DFT results

- Mg$_2$Cd$_3$HgTe$_6$ (space group C2): PBE+D3(BJ) (remark: doubtful: it includes the strain energy of another functional's geometry) alloy formation enthalpy from the I-4m2 parent compounds MgHg$_2$Te$_3$ and MgCd$_2$Te$_3$ 0.873 meV/atom